Calculated properties

We ran PBEsol on a (0001)-oriented film of In (about 14 Å thick) and found that its density of states within about 0.2 eV of the Fermi level is 0.586 states/eV per atom. We ran r2SCAN on the (112̄0) facet of SnCdAs₂ in #166 (6.0 Å film) and found that its density of states within about 0.2 eV of the Fermi level is 0.788 states/eV per atom. When the (100) facet of AlYSi in #63 (6.0 Å film) is calculated with AM05, the density of states within about 0.2 eV of the Fermi level is 0.442 states/eV per atom. When an atomically thin sheet of SnZrSe₄ in #10 (1 layer) is calculated with LDA, the density of states within about 0.2 eV of the Fermi level is 0.218 states/eV per atom. We ran PBE on the (101̄0) facet of NiPd₅ in #164 (9.6 Å film) and found that its density of states within about 0.2 eV of the Fermi level is 1.769 states/eV per atom, its spin polarisation near the Fermi level is -46.98 % and its largest spin moment on one atom is 0.962 μB. We ran PBE+D3(BJ) on an atomically thin sheet of TaS₂ in #166 (1 layer) and found that its density of states within about 0.2 eV of the Fermi level is 0.489 states/eV per atom. We ran r2SCAN+rVV10 on AuCu3-type In₃Y in #221 and found that its density of states within about 0.2 eV of the Fermi level is 0.454 states/eV per atom. We ran LDA on an atomically thin sheet of MoPI in #186 (3 layers) and found that its density of states within about 0.2 eV of the Fermi level is 0.398 states/eV per atom.